Calculated properties

| crystal | space group | case | functional | remark | static dielectric constant | lab value |
|---|---|---|---|---|---|---|
| YScSb2O8 | I-4m2 | - | PBEsol | - | 17.3 | - |
| CaLa2SnO6 | R3 | - | PBEsol | - | 20.9 | - |
| RbKPdCl4 | Pmmm | - | PBEsol | - | 5.1 | - |
| PbB2SnO6 | R-3 | +3% strain applied along the [0001] axis | r2SCAN | - | 15.3 | - |
| KBrCl2 | P6_3/mmc | - | r2SCAN+D3(BJ) | - | 5.8 | - |
| KLaTi2O6 | C2/m | -2% strain applied along the [010] axis | r2SCAN | - | 15.3 | - |
| Li2MgSiSe4 | I-4 | - | PBEsol | - | 7.5 | - |
| KSr2InBr6 | R3 | - | r2SCAN | - | 8.6 | - |
| Mg4ZnCdO6 | C2/m | - | r2SCAN | - | 15.4 | - |
| Mg2AgInSe4 | I-42m | +1.5% biaxial strain in the (100) plane, other dimensions held | PBEsol | doubtful | 9.5 | - |
| CsK3H4 | I4/mmm | +2.4% biaxial strain parallel to (001) | PBEsol | - | 16.2 | - |
| davemaoite (calcium metasilicate) | Pm-3m | +4.5% biaxial strain parallel to (110) | r2SCAN+D3(BJ) | - | 42.3 | unstrained CaSiO3 (wollastonite, P-1): static permittivity 6 (at 10 kHz) |
| Sc2ZnTiO6 | R-3 | - | r2SCAN | - | 32.4 | - |
| Cs2La2SSe3 | P3m1 | +0.75% biaxial strain parallel to (0001) | r2SCAN | - | 12.1 | - |
| zinc metagermanate | R-3 | using the ZnSnO3 cell parameters | r2SCAN | - | 45.2 | - |
| Sn3GeO8 | P-4m2 | - | r2SCAN | - | 15.1 | - |
| rubidium magnesium chloride | Pm-3m | (110) plane strained biaxially by +1%, remaining dimensions unchanged | r2SCAN+D4 | - | 8.8 | - |
| ZnAl2HfO6 | R3 | - | PBEsol | - | 15.6 | - |
| ScAgSe2 | R3m | +3% uniaxial strain along [0001], other dimensions held | PBEsol | doubtful | 20.8 | - |
| Ag2ScF5 | Immm | at 3 GPa | r2SCAN | - | 8.5 | - |
| Rb3RhH6 | Fm-3m | -1.6% strain applied along the [110] axis | r2SCAN | - | 7.3 | - |
| strontium metasilicate | Pm-3m | at a pressure of 15 GPa | PBEsol | - | 14.8 | SrSiO3 (C2/c) at ambient pressure: static permittivity 7 (approximate value) |
| BaNa2HfSe3S | Cm | - | r2SCAN | - | 11.7 | - |
| NaAlS2 | I-4m2 | - | PBEsol | - | 11.9 | - |
| LiCa2AgF6 | R3 | - | PBEsol | - | 10.7 | - |
| lead zirconate | P2_1/m | - | PBEsol | - | 31.2 | PbZrO3 (Pbam): static permittivity 200 |
| Rb2CaZnF6 | Fm-3m | - | r2SCAN+D3(BJ) | - | 7.6 | - |
| RbClF6 | R-3m | - | r2SCAN+D3(BJ)-ATM | - | 8.7 | - |
| strontium hexafluorosilicate | R-3 | using the CaSiF6 cell parameters | r2SCAN | - | 5.4 | - |
| Li4BrCl3 | Amm2 | - | PBEsol | - | 4.6 | - |
| KNa2VO4 | I-42m | - | LDA+U | - | 7.3 | - |
| wurtzite MgTe | P63mc | -1% uniaxial strain along [11-20] | LDA | - | 7.8 | unstrained MgTe (β, wurtzite, P63mc): static permittivity 6.1 |